Simulation summary

## LaLuSb2 [R-3m]
r2SCAN+rVV10 results
volume: 31.1 Å³ per atom